HSE06 on r2SCAN+rVV10 geometries run on vacuum-separated ZrO₂ (1̄01) slab containing 3 cation layers and constructed from the monoclinic structure (space group P21/c), bare surfaces (remark: not checked against measurements; the film left that phase as it relaxed, and what it became depends on the search; the k-mesh can miss a band edge) finished: mean IE of the two faces = 7.83 eV, mean of the top- and bottom-surface EAs = 2.54 eV, calculated band gap (counting any surface states) = 5.3 eV
one-shot HSE06 on r2SCAN+rVV10 orbitals and geometries run on unsupported 5-cation-layer Hf₀.₅Zr₀.₅O₂ (101) slab cleaved from the tetragonal P42/nmc phase, Miller indices referred to a 3.6 × 3.6 × 5.2 Å cell, alternating Hf and Zr planes, 4 O replaced by NH per 45 Å² cell on each surface (remark: not checked against measurements; sensitive to the arrangement of H; the k-mesh can miss a band edge) finished: ionisation energy on the higher-vacuum-level side = 5.47 eV, ionisation energy I measured to the lower of the slab's two vacuum levels = 5.40 eV, higher-vacuum-level-side electron affinity = 0.85 eV, electron affinity (E_vac − EC), lower-E_vac surface = 0.79 eV, calculated band gap (counting any surface states) = 4.6 eV
one-shot HSE06 on r2SCAN+rVV10 orbitals and geometries run on a free-standing (010) film of 6 cation layers cut from antipolar orthorhombic (Pbca) HfO2, indexed on a 10.0 × 5.2 × 5.0 Å cell, at +3% biaxial strain, bare (remark: this method missed its lab check; the k-mesh can miss a band edge) finished: ionisation energy from the bulk band edge (mean of both faces) = 9.18 eV